DFT results

Within r2SCAN+rVV10//rev-vdW-DF2, the reaction SiHCH3* → SiCH3* + H* on Co/Si-terminated CoSi(100) (remark: not checked against measurements; the slab's lower magnetic state isn't used) is found to have a ΔE$_r$ (each adsorbed species calculated separately) of 0.37 eV.
the bond scission of adsorbed CH$_3$C(C)CH$_2$ that gives CH$_3$C(C)CH* and H* on ruthenium (10$\bar{1}$1) was studied in optB88-vdW//rev-vdW-DF2 (remark: not checked against measurements), where its ΔE$_r$ (each adsorbed species calculated separately) equals -0.37 eV.
Within rev-vdW-DF2, HCl* + * → Cl* + H* on Si-terminated NbSi$_2$(10$\bar{1}$2), with * a surface site (remark: not checked against measurements) is found to have a ΔE$_r$ (each adsorbed species calculated separately) of -1.67 eV.
The reaction [C4H9S]* + HfI4 → I* + [C4H9S]HfI3 at a full inhibitor layer of butanethiol (bound by BuSH + OH* → C4H9S* + H2O; 3.3 per nm²) on a-HfO$_2$ slab with 6.7 surface OH per nm² (in-plane cell area 1.19 nm²) was studied in ωB97M-V//r2SCAN+rVV10 (remark: not checked against measurements; in the adsorbed product the ligand only bridges to the surface; one patch of a glass that a learned potential made), where its final-state energy with products adsorbed, relative to reactants at infinite separation equals -1.25 eV.
SiHF$_3$* dissociation to SiHF$_2$* + F* on Ni-terminated δ-Ni$_2$Si(100) (cell axes ordered b < a < c) was studied in optB88-vdW//rev-vdW-DF2 (remark: not checked against measurements), where its ΔE$_r$ (each adsorbed species calculated separately) equals 0.21 eV.
Within rev-vdW-DF2, decomposition of adsorbed CH$_3$N(C)CH$_2$CH$_2$N(CH)CH$_3$ to adsorbed CH$_3$N(C)CH$_2$CH$_2$NCH$_3$ and adsorbed CH on Al/Ni-terminated NiAl(110) (remark: not checked against measurements) is found to have a ΔE$_r$ (each adsorbed species calculated separately) of -0.08 eV.
Within rev-vdW-DF2//r2SCAN+rVV10, the reaction Mo(MeCp)(CO)2(NO) → Mo(CO)2(NO)* + MeCp* (Mo(MeCp)(CO)2(NO) = dicarbonyl(methylcyclopentadienyl)(nitrosyl)molybdenum) on amorphous TiO2 with 4.1 OH per nm² (1.46 nm² cell) (remark: not checked against measurements; one patch of a glass that a learned potential made) is found to have a reaction energy from the separated reactants to the adsorbed products, with the surface annealed of -0.04 eV.
the reaction CH3CHCH2* → CH2CHCH2* + H* on Ir(211) was studied in optB88-vdW//rev-vdW-DF2 (remark: not checked against measurements), where its ΔE$_r$ (each adsorbed species calculated separately) equals -0.72 eV.
N loss from adsorbed CH$_3$C(CH$_2$)(CH$_3$)N to give CH$_3$C(CH$_2$)CH$_3$* and N* on β-Mo$_2$N(001) with Mo/N termination was studied in r2SCAN+rVV10//rev-vdW-DF2 (remark: not checked against measurements), where its ΔE$_r$ (each adsorbed species calculated separately) equals -0.46 eV.
Within rev-vdW-DF2, the reaction CH$_3$NC(CH$_3$)NCH* + O* → CH$_3$NC(CH$_3$)NC* + OH* on the Rh(111) surface (remark: not checked against measurements) is found to have a ΔE$_r$ (each adsorbed species calculated separately) of 0.07 eV.
The reaction Mo(PhEt)2 → Mo(PhEt)* + PhEt (Mo(PhEt)2 = bis(ethylbenzene)molybdenum) on AlN(0001) with 0.75 ML NH$_2$ + 0.25 ML NH$_3$ on the surface Al atoms (in-plane cell area 1.00 nm²) was studied in r2SCAN+rVV10 (remark: not checked against measurements; a structure isn't fully relaxed; the polar slab has an unscreened field), where its ΔE$_r$ for non-interacting reactants going to non-interacting products equals 1.02 eV.
Within HSE06-D3(BJ)//r2SCAN+rVV10 with a ωB97M-V cluster correction, the etch step (*Ge)GeI3 → *GeI + GeI2(g) (GeI2 leaving) on Ge(111) surface with each topmost Ge atom bonded to one H atom (A$_{cell}$ = 1.25 nm²) (remark: r2SCAN+rVV10 missed its lab check on desorption) is found to have a ΔE for the reaction giving separated products of 1.04 eV and an E$_{des}$ of the gaseous product of 0.78 eV.
the reaction Ti(NH)Br4* → TiBr4* + NH* on N/Ti-terminated TiN(100) was studied in rev-vdW-DF2 (remark: this method puts whole depositions too far uphill), where its ΔE$_r$ (each adsorbed species calculated separately) equals 0.34 eV.
The reaction C-H* + RuO4 → C-(RuO4·H)* on methylated amorphous SiO2 (a model of SiOCH), with 2.8 Si-CH3 and 1.4 OH per nm² (1.45 nm² cell) was studied in ωB97M-V//r2SCAN+rVV10 (remark: not checked against measurements; one patch of a glass that a learned potential made; the slab may have a lower form), where its reaction energy from the separated reactants to the adsorbed products, with the surface annealed equals -2.54 eV.
Within rev-vdW-DF2, the elementary step SiH$_4$* → SiH$_3$* + H* on the Si-terminated (111) surface of CoSi$_2$ at a preadsorbed Si coverage of 16.1 nm⁻² (slab cell with a surface area of 1.12 nm²) (remark: not checked against measurements) is found to have a ΔE$_r$ (each adsorbed species calculated separately) of -0.90 eV.
Within rev-vdW-DF2, the bond scission of adsorbed CH$_2$C that gives CHC* and H* on copper (111) (remark: not checked against measurements) is found to have a ΔE$_r$ (each adsorbed species calculated separately) of 0.34 eV.
CH$_3$CO* dissociation into CH$_3$* and CO* on Ni(111) was studied in r2SCAN+rVV10//rev-vdW-DF2 (remark: not checked against measurements), where its ΔE$_r$ (each adsorbed species calculated separately) equals -0.72 eV.
the bond scission of adsorbed CH$_2$C that gives CHC* and H* on molybdenum (321) was studied in RPBE//rev-vdW-DF2 (remark: not checked against measurements), where its ΔE$_r$ (each adsorbed species calculated separately) equals -0.75 eV.
The etch step H(g) → H (on its neighbour Ge), with the surface's Ge-Ge parted (the first reaction of H• near the Ge-Ge back bond of (*Ge)2GeH2; once the site has reacted with 1 H2) on Si$_{0.5}$Ge$_{0.5}$(100)-(2×1) surface, each dimer atom capped by one H (1.22 nm² slab cell) was studied in rev-vdW-DF2//r2SCAN+rVV10 (remark: not checked against measurements; one random arrangement of the alloy), where its ΔE$_{rxn}$ (separated reactants → product) equals -1.02 eV.
the reaction AlH(N(CH3)2)* → AlH* + N(CH3)2* on Al-terminated θ-CuAl2(001) was studied in RPBE//rev-vdW-DF2 (remark: this method puts whole depositions too far uphill), where its ΔE$_r$ (each adsorbed species calculated separately) equals 0.39 eV.
Within rev-vdW-DF2//r2SCAN+rVV10, the etch step (*Si)SiF3 + F(g) → *Si• + SiF4(g) (F• breaking the last Si-Si back bond; once the site has reacted with 2 F2) on Si(110), with one F on each top Si atom (1.25 nm² cell) (remark: not checked against measurements) is found to have an energy change of reaction, separated reactants to products after desorption of -5.57 eV, an E(adsorbed products) − E(separated reactants) of -5.76 eV and an E$_{des}$(product) of 0.20 eV.
the elementary step Co(cyclo[CCHCHCHCH])* → Co* + cyclo[CCHCHCHCH]* over CoAl(110) with mixed Al/Co termination was studied in optB88-vdW//rev-vdW-DF2 (remark: this method puts whole depositions too far uphill; the program warned about an electronic state), where its ΔE$_r$ (each adsorbed species calculated separately) equals 0.52 eV.
Within rev-vdW-DF2, the reaction Al(N(CH3)2)2F* → Al(N(CH3)2)F* + N(CH3)2* on Al-terminated Al3Ti(110) (remark: this method puts whole depositions too far uphill) is found to have a ΔE$_r$ (each adsorbed species calculated separately) of 0.15 eV.
Within RPBE//rev-vdW-DF2, IrCl* → Ir* + Cl* on the Si-terminated IrSi(011) surface (b < a < c setting) (remark: this method puts whole depositions too far uphill) is found to have a ΔE$_r$ (each adsorbed species calculated separately) of -0.02 eV.
Within optB88-vdW//rev-vdW-DF2, CH$_3$OH(ads) → CH$_3$O(ads) + H(ads) on Si-terminated tetragonal MoSi$_2$(112) (remark: not checked against measurements) is found to have a ΔE$_r$ (each adsorbed species calculated separately) of -1.42 eV.
The reaction OH* + BuSH → SBu* + H2O (BuSH = butanethiol) on OH-terminated a-WO$_3$ (4.1 OH/nm²) as a model for tungsten native oxide (in-plane cell area 1.46 nm²) was studied in r2SCAN+rVV10 (remark: not checked against measurements; one patch of a glass that a learned potential made), where its ΔE$_r$ for non-interacting reactants going to non-interacting products equals -0.11 eV.
Within r2SCAN+rVV10, the reaction Al-O + H2O → Al-OH + H-O of one molecule with one Al-O bond in Al$_3$O$_3$N (amorphous) (for a single 1.85 Å bond selected for its low transition-state energy, attacked Al coordinated by 4 O and 1 N, leaving O by 3 Al at 132° and 139° to that bond) (remark: this method missed its lab check on reaction energies; a learned potential made the glass; other bonds change too; the search is unsure in glasses with a metal) is found to have an E(product) − E(empty glass) − E(free molecule) of -0.59 eV.
The reaction O-[C4H12NSi]* + MoO2Cl2 → O-MoOCl2(O[C4H12NSi])* at a full inhibitor layer of (dimethylamino)trimethylsilane (bound by SiMe3(NMe2) → SiC4H12N* + CH3*; 0.9 per nm²) on unpassivated a-Al$_2$O$_3$ slab without adsorbates (in-plane cell area 1.11 nm²) was studied in rev-vdW-DF2//r2SCAN+rVV10 (remark: not checked against measurements; one patch of a glass that a learned potential made), where its final-state energy with products adsorbed, relative to reactants at infinite separation equals -0.66 eV.
Within rev-vdW-DF2, the bond scission of adsorbed CH$_3$CCH$_2$ that gives CH$_3$CCH* and H* on tungsten (110) (remark: not checked against measurements) is found to have a ΔE$_r$ (each adsorbed species calculated separately) of -1.36 eV.
the conversion of Sc(CH$_3$CH(CH$_2$)CH$_3$)Br$_2$ + H to ScBr$_2$ + CH$_3$CH(CH$_3$)CH$_3$ (all species adsorbed) on the Al/Sc termination of Al$_3$Sc(111) was studied in rev-vdW-DF2 (remark: this method puts whole depositions too far uphill), where its ΔE$_r$ (each adsorbed species calculated separately) equals 0.01 eV.
The reaction Cl* + H* → HCl(g) (recombinative desorption) at the two atoms of one dimer (Si-Cl and Si-H) on otherwise uncovered Si$_{0.25}$Ge$_{0.75}$(001)-2×1, commensurate with the silicon lattice at −3.0% strain (in-plane supercell area 2.36 nm²) was studied in HSE06-D3(BJ)//r2SCAN+rVV10 (remark: not checked against measurements; one random arrangement of the alloy), where its energy change of reaction, final state = separated products equals 2.78 eV, its energy of reaction to the adsorbed products (desorption not included) equals 2.32 eV and its energy required to desorb the gaseous product equals 0.46 eV.
The reaction Si-N + NH3 → Si-NH2 + H-N of one molecule with one Si-N bond in Si$_4$O$_5$N$_2$ (amorphous) (for a single 1.81 Å bond selected for its low transition-state energy, attacked Si coordinated by 2 O and 2 N, leaving N by 3 Si at 86° and 150° to that bond) was studied in r2SCAN on r2SCAN+rVV10 geometries (remark: the same calculation in r2SCAN+rVV10 missed its lab check on reaction energies; a learned potential made the glass), where its E(product) − E(empty glass) − E(free molecule) equals -0.17 eV.